orthorhombic CsNaTiO3 in Cmcm by GGA-PBE => ΔEf -2.4 eV per atom
cubic FeCoGaGe in F-43m by r²SCAN => ΔEf 0.1 eV per atom
orthorhombic V5W2Os in Amm2 by r²SCAN => ΔEf -0.1 eV per atom
cubic Sr2AuSb in Fm-3m by r²SCAN+rVV10 => ΔEf -1.1 eV per atom
sarcopside Fe3(PO4)2 by r²SCAN+U => ΔEf -2.2 eV per atom
MgHgTe2 in Pmc21 by r²SCAN+rVV10 => ΔEf -0.6 eV per atom
orthorhombic Tl3CoCl5 in P222_1 by r²SCAN+U => ΔEf -1.1 eV per atom
SiClF3 in P21 by r²SCAN+rVV10 => ΔEf -2.9 eV per atom
orthorhombic RaSrTi2O6 in Cmc2_1 by r²SCAN => ΔEf -3.3 eV per atom
tetragonal Mg2ZnF6 in P4_2/mnm by r²SCAN => ΔEf -3.4 eV per atom
tetragonal CsPdPS4 in I4/mcm by r²SCAN+rVV10 => ΔEf -0.7 eV per atom
monoclinic Rb2CoCrS4 in C2/m by r²SCAN+rVV10 => ΔEf -1.0 eV per atom